Simulation summary

We ran r2SCAN+rVV10 on the 180° (010) wall between ferroelectric domains of Pca21 orthorhombic Zr0.875Ti0.125O2 (inverted tetragonal order, polar layers lined up across the wall, wall region of Pbca type, single disorder realization, 168 sites) and found that its average bond length of Zr in the domain interior is 2.158 angstrom, its average bond length of Ti in the domain interior is 2.071 angstrom and its Zr mean bond length (domain wall) is 2.158 angstrom.